{"compound": "Sn₃Pt₇(100) slab", "space_group": "C2/m", "system": "slab thickness = 15.2 Å", "method": "r2SCAN", "N(E) within ~0.2 eV of EF [states/eV per atom]": 0.320}
{"compound": "IrNb", "space_group": "P4/mmm", "system": "point defect Mn_Nb, 1 in every 16 substituted", "method": "TASK", "N(E) within ~0.4 eV of EF [states/eV per atom]": 0.660}
{"compound": "Ag₅ScO₉", "space_group": "P1", "system": "close dopant pair", "method": "r2SCAN", "calculated largest eigenvalue gap in the neighborhood of the Fermi level [eV]": 0.639, "calculated E_LUMO − E_HOMO [eV]": 0.639}
{"compound": "Ga₂PtZr", "space_group": "Pnma", "method": "HSE12", "calculated VBM–CBM gap [eV]": 0.00}
{"compound": "MgBa₂SO₆(110) slab", "space_group": "Fm3̄m", "system": "slab thickness = 8.2 Å", "method": "r2SCAN", "electron affinity [eV]": 3.53}
{"compound": "PtSn₂S₆", "space_group": "C2/m", "system": "two-dimensional crystal, number of layers: 2", "method": "r2SCAN+D3(BJ)+SOC", "cleavage energy Ecl [J m-2]": 0.33}
{"compound": "Ba3TaN3", "space_group": "Cmcm", "method": "HSE06", "mh* (harmonic average over directions) [m0]": 1.307}
{"compound": "Ta₂Si", "space_group": "I4/mcm", "system": "point defect Li_Si, 1 in every 8 substituted", "method": "r2SCAN", "substitution energy [eV]": 2.70}